First-principles data

We ran PBEsol on BaS<sub>2</sub> (I4/mcm) and found that its energy of formation is -1.46 eV per atom.

When TeN2 (Fd-3m) is calculated with HSE06, the volume is 25.3 Å³ per atom.

When TiNbNi (Fmmm) is calculated with PBEsol, the energy of formation is -0.26 eV per atom.

When AlAsO4 (Cmmm) is calculated with LDA, the mean electron mass is 0.29 electron masses.

When Zn2STe (P3m1) is calculated with LDA, the computed band gap is 0.16 eV. Experiment gives ZnS0.5Te0.5 (alloy) a band gap of 2.36 eV.

When Ga<sub>4</sub>AlAsSb<sub>4</sub> (R3m) is calculated with HSE06 (remark: doubtful: it includes the strain energy of another functional's geometry), the energy of formation is -0.28 eV per atom.

When ScZr<sub>3</sub>Al<sub>2</sub> (P-4m2) (using the ScZr<sub>3</sub>Sn<sub>2</sub> cell parameters) is calculated with r2SCAN, the resistivity times mean free path, ρλ (along c) is 34.18 10⁻¹⁶ Ω m².

When Ga<sub>2</sub>AlBP<sub>4</sub> (R3m) is calculated with r2SCAN0+SOC, the computed band gap is 2.51 eV.